r²SCAN predicts that BaNiCuGe2 (I-4m2) has a plasma frequency ω$_p$ of 4.60 eV, a v$_F$,rms of 5.47 ×10⁵ m/s, a ρ$_{0λ}$ product of 13.2 ×10⁻¹⁶ Ω m², a lowest plasma frequency ω$_p$ of 3.29 eV, a maximum Drude plasma frequency of 5.13 eV and a resistivity scaling figure of merit ρλ for the best axis of 10.5 ×10⁻¹⁶ Ω m². r²SCAN+rVV10 gives La$_6$GeSe$_2$S$_3$ (No. 12) a plasma frequency ω$_p$ of 3.07 eV, a v$_F$,rms of 4.88 ×10⁵ m/s, a ρ$_{0λ}$ product of 26.9 ×10⁻¹⁶ Ω m², a lowest plasma frequency ω$_p$ of 2.59 eV, a maximum Drude plasma frequency of 3.29 eV and a resistivity scaling figure of merit ρλ for the best axis of 23.7 ×10⁻¹⁶ Ω m². r²SCAN gives CoRhGe2 (Pmc21) a plasma frequency ω$_p$ of 1.25 eV, a v$_F$,rms of 1.98 ×10⁵ m/s, a ρ$_{0λ}$ product of 68.2 ×10⁻¹⁶ Ω m², a lowest plasma frequency ω$_p$ of 0.80 eV, a maximum Drude plasma frequency of 1.66 eV and a resistivity scaling figure of merit ρλ for the best axis of 40.6 ×10⁻¹⁶ Ω m². r²SCAN gives Ca3Pd3Ga2 (Cmcm) a plasma frequency ω$_p$ of 3.49 eV, a v$_F$,rms of 4.25 ×10⁵ m/s, a ρ$_{0λ}$ product of 19.5 ×10⁻¹⁶ Ω m², a lowest plasma frequency ω$_p$ of 2.12 eV, a maximum Drude plasma frequency of 4.04 eV and a resistivity scaling figure of merit ρλ for the best axis of 15.1 ×10⁻¹⁶ Ω m². r²SCAN gives Ti$_4$GeN$_2$ (No. 63) a plasma frequency ω$_p$ of 2.93 eV, a v$_F$,rms of 3.01 ×10⁵ m/s, a ρ$_{0λ}$ product of 18.3 ×10⁻¹⁶ Ω m², a lowest plasma frequency ω$_p$ of 2.07 eV, a maximum Drude plasma frequency of 3.70 eV and a resistivity scaling figure of merit ρλ for the best axis of 11.5 ×10⁻¹⁶ Ω m². r²SCAN gives PdAu5In2 (Pbam) a plasma frequency ω$_p$ of 6.75 eV, a v$_F$,rms of 9.44 ×10⁵ m/s, a ρ$_{0λ}$ product of 10.6 ×10⁻¹⁶ Ω m², a lowest plasma frequency ω$_p$ of 6.73 eV, a maximum Drude plasma frequency of 6.79 eV and a resistivity scaling figure of merit ρλ for the best axis of 10.5 ×10⁻¹⁶ Ω m². r²SCAN gives Ag3Al4 (I4mm) a plasma frequency ω$_p$ of 7.34 eV, a v$_F$,rms of 10.4 ×10⁵ m/s, a ρ$_{0λ}$ product of 10.1 ×10⁻¹⁶ Ω m², a lowest plasma frequency ω$_p$ of 5.85 eV, a maximum Drude plasma frequency of 7.99 eV and a resistivity scaling figure of merit ρλ for the best axis of 8.73 ×10⁻¹⁶ Ω m². r²SCAN gives GaNiSr$_6$ (No. 38) a plasma frequency ω$_p$ of 1.55 eV, a v$_F$,rms of 2.30 ×10⁵ m/s, a ρ$_{0λ}$ product of 52.6 ×10⁻¹⁶ Ω m², a lowest plasma frequency ω$_p$ of 1.09 eV, a maximum Drude plasma frequency of 1.98 eV and a resistivity scaling figure of merit ρλ for the best axis of 36.7 ×10⁻¹⁶ Ω m². r²SCAN gives FeScGe (No. 129) a plasma frequency ω$_p$ of 2.23 eV, a v$_F$,rms of 2.41 ×10⁵ m/s, a ρ$_{0λ}$ product of 26.1 ×10⁻¹⁶ Ω m², a lowest plasma frequency ω$_p$ of 0.88 eV, a maximum Drude plasma frequency of 2.66 eV and a resistivity scaling figure of merit ρλ for the best axis of 18.3 ×10⁻¹⁶ Ω m². r²SCAN gives CoZr$_2$As (No. 38) a plasma frequency ω$_p$ of 1.71 eV, a v$_F$,rms of 2.14 ×10⁵ m/s, a ρ$_{0λ}$ product of 38.9 ×10⁻¹⁶ Ω m², a lowest plasma frequency ω$_p$ of 1.53 eV, a maximum Drude plasma frequency of 2.00 eV and a resistivity scaling figure of merit ρλ for the best axis of 29.1 ×10⁻¹⁶ Ω m². r²SCAN gives AlPt$_{14}$Pd (No. 38) a plasma frequency ω$_p$ of 4.57 eV, a v$_F$,rms of 2.78 ×10⁵ m/s, a ρ$_{0λ}$ product of 7.74 ×10⁻¹⁶ Ω m², a lowest plasma frequency ω$_p$ of 2.55 eV, a maximum Drude plasma frequency of 5.35 eV and a resistivity scaling figure of merit ρλ for the best axis of 5.92 ×10⁻¹⁶ Ω m². r²SCAN predicts that Ni$_{12}$Fe$_3$Ti (No. 123) has a plasma frequency ω$_p$ of 3.71 eV, a v$_F$,rms of 3.08 ×10⁵ m/s, a ρ$_{0λ}$ product of 15.4 ×10⁻¹⁶ Ω m², a lowest plasma frequency ω$_p$ of 2.66 eV, a maximum Drude plasma frequency of 4.14 eV and a resistivity scaling figure of merit ρλ for the best axis of 12.8 ×10⁻¹⁶ Ω m². r²SCAN predicts that IrRuV$_2$ (No. 63) has a plasma frequency ω$_p$ of 3.40 eV, a v$_F$,rms of 3.55 ×10⁵ m/s, a ρ$_{0λ}$ product of 18.1 ×10⁻¹⁶ Ω m², a lowest plasma frequency ω$_p$ of 2.76 eV, a maximum Drude plasma frequency of 4.20 eV and a resistivity scaling figure of merit ρλ for the best axis of 13.1 ×10⁻¹⁶ Ω m². r²SCAN gives Ta$_3$Se$_4$ (No. 176) a plasma frequency ω$_p$ of 1.96 eV, a v$_F$,rms of 2.65 ×10⁵ m/s, a ρ$_{0λ}$ product of 39.8 ×10⁻¹⁶ Ω m², a lowest plasma frequency ω$_p$ of 0.61 eV, a maximum Drude plasma frequency of 3.28 eV and a resistivity scaling figure of merit ρλ for the best axis of 14.7 ×10⁻¹⁶ Ω m². r²SCAN+U predicts that Ag2MnO2(PO4) (C2/m) has a plasma frequency ω$_p$ of 0.63 eV, a v$_F$,rms of 1.02 ×10⁵ m/s, a ρ$_{0λ}$ product of 144 ×10⁻¹⁶ Ω m², a lowest plasma frequency ω$_p$ of 0.27 eV, a maximum Drude plasma frequency of 0.83 eV and a resistivity scaling figure of merit ρλ for the best axis of 92.0 ×10⁻¹⁶ Ω m². r²SCAN predicts that ZnRh$_2$Ni$_2$ (No. 12) has a plasma frequency ω$_p$ of 3.97 eV, a v$_F$,rms of 3.08 ×10⁵ m/s, a ρ$_{0λ}$ product of 12.3 ×10⁻¹⁶ Ω m², a lowest plasma frequency ω$_p$ of 3.11 eV, a maximum Drude plasma frequency of 4.82 eV and a resistivity scaling figure of merit ρλ for the best axis of 9.80 ×10⁻¹⁶ Ω m².